Simulation summary

tetragonal scheelite bismuth vanadate, Cr_V defect, 1 in 4
functional: hybrid DFT (HSE06)
remark: doubtful: the cell isn't fully relaxed
calculated largest energy gap near the Fermi level: 2.299 eV
calculated gap between the highest occupied and lowest unoccupied levels: 2.299 eV
cell spin magnetic moment: 1 μB
largest atomic spin magnetic moment: 0.832 μB

HfNZr₃ [Pm3̄m]
functional: DFT (r2SCAN)
Hill-averaged Poisson ratio: 0.269
longitudinal wave velocity of the polycrystalline aggregate: 5.478 km/s
polycrystalline shear wave velocity: 3.080 km/s
θD^el: 383.5 K

Mg6Si2N [Fm-3m], (111) surface, 9.8 Å film
functional: r²SCAN+rVV10
E_vac − E_VBM: 4.10 eV

Nb5WC3N3 [P3m1]
functional: hybrid DFT (HSE06)
density of states within about 0.4 eV of the Fermi energy: 0.292 states/eV per atom